Calculated properties

At the DFT-r2SCAN level, Ta2C (ditantalum carbide) (space group No. 58) shows a D(E) averaged from about 0.2 eV below to about 0.2 eV above EF of 0.239 states/eV per atom, an orientationally averaged unscreened plasma frequency of 3.317 eV and a ⟨ρλ⟩ (orientational average) of 24.07 10⁻¹⁶ Ω m².